Calculated properties

At the r2SCAN+D4 level, orthorhombic Na3Ba2CaP2Sb (space group Amm2) shows a lowest zone-center optical phonon frequency (negative if imaginary) of 62.57 1/cm, a ⟨ε∞⟩ of 7.705 and a n∞ (orientational average) of 2.776.
At the MACE-MPA-0 (machine-learned potential) level, CuGa3P2Te2 (space group P-4m2) (on the lattice of CuGa3P2Se2) shows a lowest zone-center optical phonon frequency (negative if imaginary) of 38.38 1/cm.